Computed values

Crystal; Symmetry; Method; Shear modulus (Hill average) [GPa]; Young's modulus (Hill average) [GPa]; Elastic constant C11 [GPa]; Elastic constant C12 [GPa]; Elastic constant C13 [GPa]; Elastic constant C33 [GPa]
Sn4GeTe5; R-3m; DFT-PBEsol; 33.31; 81.42; 90.72; 19.20; 36.16; 75.03